DFT results

Crystal	Case	Functional	Average distance between the defect N atom and 2 neighboring W atoms [Å]
2H-WSe2	Ta-on-W substitution neighboring a N-on-Se substitution, 2H structure with measured lattice constants, Cs-symmetric defect in charge state -1	GGA-PBEsol	2.000